Calculated properties

Within HSE06-D3(BJ)//r²SCAN+rVV10 with a CCSD(T) cluster correction, the etch step (*O)3Si(OH) + HF(g) + HF(g) → (*O)2SiF(OH) + *OH + HF(g) (HF breaking the Si-O back bond, with a second HF as the proton's relay) on noncrystalline SiO2 with a mixed termination of Me3SiO (2.1 per nm²) and OH (2.1 per nm²) (at the Si that starts bonded to O at 1.60, O at 1.61, O at 1.62 and O at 1.65 Å, whose 1.60 Å bond breaks, 1.45 nm² cell) (remark: not checked against measurements; a better way to the gas may need less; one patch of a glass that a learned potential made; one site of one small amorphous model) is found to have a desorption energy of the gas-phase product of 0.36 eV.
Within RPBE//r²SCAN+rVV10, the reaction Si-N-H* + Ti(NMe2)4 → Si-N-Ti(NMe2)3* + HNMe2 (next cycle's ligand exchange; following N-H* + SiCl4 → N-SiCl3* + HCl and then N-SiCl3* + NH3 → N-SiCl2(NH2)* + HCl and then N-SiCl2(NH2)* + NH3 → N-SiCl(NH2)2* + HCl and then N-SiCl(NH2)2* + NH3 → N-Si(NH2)3* + HCl; the grafted Si is bonded to one NH of the surface) on β-Si3N4(0001) (NH2: 6.0/nm², NH: 6.0/nm²) (1.50 nm² cell) (remark: not checked against measurements; includes a rearrangement after desorption) is found to have a gaseous product desorption energy of -0.96 eV.
Within HSE06-D3(BJ)//r²SCAN+rVV10 with a ωB97M-V cluster correction, the reaction Si-H* + InMe2(dmp) → Si-InMe(dmp)* + CH4 (ligand exchange on a hydrogen-ended surface; dmp = 3-dimethylaminopropyl) on 2×1-reconstructed Si(100) surface with each dimer atom capped by a single hydrogen atom (1.18 nm² cell) (remark: not checked against measurements; includes a rearrangement after desorption) is found to have a gaseous product desorption energy of -0.09 eV.